DFT results

| Formula | Symmetry | Theory | Result |
|---|---|---|---|
| rhombohedral iridium trifluoride | R3̄c | r2SCAN | avg. Bader vol. (Ir) 13.6 Å3; avg. Bader vol. (F) 11.6 Å3 |
| monoclinic C₁₄H₁₂CuN₄O₄ | P2₁/c | r2SCAN+rVV10 | avg. Bader vol. (Cu) 11.1 Å3; avg. Bader vol. (C) 9.7 Å3; avg. Bader vol. (O) 16.6 Å3; avg. Bader vol. (N) 11.8 Å3; avg. Bader vol. (H) 5.7 Å3 |
| rhombohedral Bi₂CaO₄ | R3̄m | r2SCAN+rVV10 | avg. Bader vol. (Ca) 12.3 Å3; avg. Bader vol. (Bi) 25.0 Å3; avg. Bader vol. (O) 16.2 Å3 |
| trigonal Cl₆NpTiTl | P3̄1c | r2SCAN+U | avg. Bader vol. (Tl) 34.2 Å3; avg. Bader vol. (Np) 21.4 Å3; avg. Bader vol. (Ti) 12.2 Å3; avg. Bader vol. (Cl) 34.2 Å3 |
| monoclinic CrO₆V₂ | C2 | r2SCAN+U | avg. Bader vol. (Cr) 7.8 Å3; avg. Bader vol. (V) 7.7 Å3; avg. Bader vol. (O) 15.1 Å3 |
| orthorhombic Cm₄Rh₃Cu | Pmm2 | r2SCAN | average Bader volume of Cm 21.3 Å3; avg. Bader vol. (Rh) 23.3 Å3; avg. Bader vol. (Cu) 19.2 Å3 |
| tetragonal H₂O₅Pa₂Rb₃ | I4/mmm | r2SCAN | avg. Bader vol. (Rb) 26.9 Å3; avg. Bader vol. (Pa) 17.4 Å3; avg. Bader vol. (O) 16.0 Å3; avg. Bader vol. (H) 17.2 Å3 |
| hexagonal quicklime | P6₃/mmc | r2SCAN | avg. Bader vol. (Ca) 11.8 Å3; avg. Bader vol. (O) 15.8 Å3 |
| monoclinic La₄PtRh | P2₁/m | r2SCAN | avg. Bader vol. (La) 27.7 Å3; avg. Bader vol. (Rh) 32.5 Å3; avg. Bader vol. (Pt) 35.0 Å3 |
| orthorhombic Ba₃Na₂Pd | Cmmm | r2SCAN | avg. Bader vol. (Na) 48.4 Å3; avg. Bader vol. (Ba) 48.2 Å3; avg. Bader vol. (Pd) 45.5 Å3 |
| orthorhombic ordered Cs₀.₇₅Li₀.₂₅I | Cmcm | r2SCAN+rVV10 | avg. Bader vol. (Cs) 41.2 Å3; avg. Bader vol. (Li) 4.5 Å3; avg. Bader vol. (I) 61.8 Å3 |
| cubic Ga₆Pd₇Zr₄ | Im3̄m | r2SCAN | avg. Bader vol. (Zr) 14.3 Å3; avg. Bader vol. (Pd) 18.9 Å3; avg. Bader vol. (Ga) 15.5 Å3 |
| hexagonal Al₃MnSc₂ | P6₃/mmc | r2SCAN | avg. Bader vol. (Sc) 12.7 Å3; avg. Bader vol. (Mn) 21.6 Å3; avg. Bader vol. (Al) 19.8 Å3 |
| cubic NY₃Zn | Pm3̄m | r2SCAN | avg. Bader vol. (Y) 17.9 Å3; avg. Bader vol. (Zn) 38.9 Å3; avg. Bader vol. (N) 15.6 Å3 |
| tetragonal AuLaSe | P4/nmm | r2SCAN+rVV10 | avg. Bader vol. (La) 20.6 Å3; avg. Bader vol. (Au) 24.9 Å3; avg. Bader vol. (Se) 30.4 Å3 |
| tetragonal Al₄Pd₅Ta | P4/mmm | r2SCAN | avg. Bader vol. (Ta) 15.5 Å3; avg. Bader vol. (Pd) 20.9 Å3; avg. Bader vol. (Al) 6.4 Å3 |